Simulation summary

Compound, Symmetry, Method, Result
triclinic Ca3GeSi2O9, P-1, r2SCAN meta-GGA, EFG tensor eigenvalue Vzz for Ge -11.7 ×10²¹ V/m²; η of the EFG at Ge 0.46; Ge quadrupolar coupling magnitude 55.4 MHz; Ge NQR frequency ν_NQR (highest line) 9.07 MHz
triclinic CuAuF4, P-1, r2SCAN meta-GGA, valence-band separation Ev1 − Ev2 within the VBM spin channel 0.04 eV
triclinic C10H16N2O8Pd, P1, r2SCAN+rVV10, H–O nearest-neighbor distance 1.01 Å; N–H nearest-neighbor distance 1.02 Å; H–C nearest-neighbor distance 1.09 Å; C–O nearest-neighbor distance 1.23 Å; Pd–O nearest-neighbor distance 2.00 Å
monoclinic ordered Cd0.5Zn0.5O, P2_1, r2SCAN meta-GGA, Zn–O nearest-neighbor distance 1.94 Å; Cd–O nearest-neighbor distance 2.27 Å
rhombohedral Ba3Pd7Au2, R-3m, r2SCAN meta-GGA, Pd–Au nearest-neighbor distance 2.76 Å; minimum Pd–Pd interatomic distance 2.80 Å; Ba–Pd nearest-neighbor distance 3.22 Å; Ba–Au nearest-neighbor distance 3.27 Å
tetragonal FePd3Pt4, I4/mmm, r2SCAN meta-GGA, Fe–Pt nearest-neighbor distance 2.71 Å; Pd–Pt nearest-neighbor distance 2.71 Å; minimum Pd–Pd interatomic distance 2.76 Å
ScWIr6, P4/mmm, r2SCAN meta-GGA, imaginary part of the dielectric constant due to interband transitions at 0.5 eV 44; imaginary part of the dielectric constant due to interband transitions at 0.75 eV 30; imaginary part of the dielectric constant due to interband transitions at 1 eV 35; imaginary part of the dielectric constant due to interband transitions at 1.25 eV 37; imaginary part of the dielectric constant due to interband transitions at 1.5 eV 28; imaginary part of the dielectric constant due to interband transitions at 2 eV 38
BaTeS2, Imm2, r2SCAN+rVV10 shifted to the HSE06 gap, "n (E ∥ a, λ = 589 nm) 2.55; nb(589 nm) 2.90; refractive index along the c axis at 589 nm 2.60"